DFT results

Q: What does r2SCAN disordered spins give for MnAlB₄ [P6/mmm] (transition: Néel)?
A: The mean-field Néel temperature from disordered spins is 1349 K.

Q: What does r2SCAN disordered spins give for FeBeB [Pnma] (transition: Néel)?
A: The mean-field Néel temperature from disordered spins is 429 K.

Task: estimate the r2SCAN disordered spins result for ReMn₂B [Cmcm] (transition: Néel).
Answer: mean-field Néel temperature from disordered spins 1039 K